When the etch step (*Si)Si(OH)3 → *Si(OH) + Si(OH)2(g) (Si(OH)2 leaving) on H-terminated Si(111) (one H per surface Si atom) (1.15 nm² cell) is calculated with r2SCAN+rVV10, the zero-point correction to the reaction energy (to the separated products) is -0.07 eV.